Compound; Symmetry; Case; Method; Remark; Result
TiBi2; #140; -; optB86b-vdW; -; calculated bandgap 0.0 eV
RuCu2O5; #12; neutral vacancy on the O sublattice (V_O) (1-fold site), 32-atom cell, from the pure elements; r2SCAN+D3(BJ); -; formation enthalpy 2.2 eV
Ni2SiO4 (nickel(II) orthosilicate); #227; Cr dopant on a Ni site (Cr_Ni), 1 in 16; PBEsol; -; "net μ_spin per cell 32 Bohr magnetons; largest atomic spin magnetic moment 2.471 Bohr magnetons"
Nb3V2C2N3; P3m1; neutral Nb vacancy (site 3 of 3), 40-atom cell; PBEsol; -; electronic DOS in a window of about ±0.4 eV centered on the Fermi energy 0.456 states/eV per atom
Ba3SSe2; #164; -; DD-PBE0; -; "calculated largest energy gap near the Fermi level 3.192 eV; calculated energy of the lowest unoccupied state relative to the highest occupied state 3.192 eV"
Fe5Co4Pd; #83; -; MACE-MPA-0 (machine-learned potential); -; lowest optical phonon frequency at Γ (imaginary shown as negative) 115.2 cm-1
TaRhNi4; F-43m; neutral Ta-on-Ni antisite, 24-atom cell, from the pure elements; MS2; doubtful: it includes the strain energy of another functional's geometry; formation enthalpy 0.3 eV
Ag8In2Sn; #12; -; r²SCAN; -; volume per atom 19 A^3/atom
RbAgF2; R-3m; (10-10) surface, 7.1 Å film; HSE03; -; calculated bandgap 3.3 eV
Ba2LaRuS5O; #107; -; PBEsol; "not the ground state; doubtful: the cell and its end members may not have kept one structure"; mixing energy relative to Ba2LaRuO6 and Ba2LaRuS6 in the Fm-3m structure 6.195 meV/atom
Rh4Co; #87; -; HSE06; -; "electronic DOS in a window of about ±0.2 eV centered on the Fermi energy 0.672 states/eV per atom; spin polarization ratio near the Fermi energy 13.11 %; largest atomic spin magnetic moment 2.521 Bohr magnetons"
Al3As2Sb; P63mc; (10-10) surface, 3.6 Å film; LDA; -; E_vac − E_CBM 3.5 eV
Sc6Sn2N; #225; neutral Sn self-interstitial (Sn_i), 36-atom cell; r²SCAN; -; electronic DOS in a window of about ±0.4 eV centered on the Fermi energy 0.970 states/eV per atom
(100) CoAg3Cu2 surface; #12; 12.3 Å film; HSE06; -; "electronic DOS in a window of about ±0.2 eV centered on the Fermi energy 0.237 states/eV per atom; spin polarization ratio near the Fermi energy -5.99 %; largest atomic spin magnetic moment 2.010 Bohr magnetons"
AgGaSnS4; I-4; Bi substituting for Sn, 1 in 5; vdW-DF2; -; "net μ_spin per cell 1 Bohr magnetons; largest atomic spin magnetic moment 0.193 Bohr magnetons"
Ta2WSnS8; #1; -; HSE06; -; electronic DOS in a window of about ±0.4 eV centered on the Fermi energy 0.282 states/eV per atom
InGa5Se2S4; #8; -; HSE06+D3; -; calculated lowest direct band-gap energy E_dir 2.152 eV
In3Ga3S2Te4; #8; P dopant on a S site (P_S) (site 1 of 2), 1 in 6; PET-MAD-S 1.6+D3(BJ) (machine-learned potential); -; substitution energy E_sub 1.4 eV
Ti5AlPb2; I4/mcm; -; EAM (force field); "doubtful: it relaxed to a cell whose proportions differ from the given one's by over 8%; without LO-TO splitting"; maximum zone-center phonon frequency (no LO-TO splitting) 348 cm-1
SrMoGeO5; #15; neutral vacancy on the Ge sublattice (V_Ge), 32-atom cell; r²SCAN; -; "average displacement of first-nearest-neighbor atoms away from the defect site 0.201 Å; maximum displacement of a host atom from its unrelaxed position 0.253 Å"
β-gallium(II) selenide; #194; Ir dopant on a Ga site (Ir_Ga), 1 in 16; rVV10; doubtful; substitution energy E_sub 2.4 eV
CuAg3Hg2Sn2Te8; C2; -; PBEsol; -; "mass density 6.662 g/cm^3; mean nearest-neighbour (NN) spacing 2.687 Å; lattice parameter a 9.004 Å; unit-cell edge length b 12.54 Å; cell parameter along the c axis 9.038 Å; β (conventional cell) 90.00 degrees"
(100) V4Mo5 surface; #139; 9.1 Å film; HSE06; -; calculated bandgap 0.0 eV
MgZn4S3Te2; #160; -; HSE06; -; formation energy from the elements -0.8 eV atom⁻¹
Ca2AgN; #63; -; HSE06; doubtful: it includes the strain energy of another functional's geometry; formation energy from the elements -0.6 eV atom⁻¹
RbRuF6 (rubidium hexafluororuthenate(V)); -; thin film exposing the (11-20) face, about 8 Å thick, with Cl for the outermost F; r²SCAN; -; largest atomic spin magnetic moment 1.745 Bohr magnetons
Ta5W2; #166; -; EAM (force field); -; bulk modulus 219 GPa
2H-WTe2; P63/mmc; Ni substituting for W, 1 in 8; SevenNet-0 (machine-learned potential); doubtful: it includes the strain energy of another functional's geometry; substitution energy E_sub 0.2 eV
Mg2CdO3; #10; -; PBEsol; -; formation energy from the elements -2.1 eV atom⁻¹
SrSb2; P21/m; (110) surface, 9.5 Å film; r2SCAN+SOC; -; electronic DOS in a window of about ±0.2 eV centered on the Fermi energy 0.438 states/eV per atom
InBi2Te4; #166; -; rVV10; -; formation energy from the elements -0.2 eV atom⁻¹
TiCu4; #87; -; r²SCAN; -; volume per atom 12 A^3/atom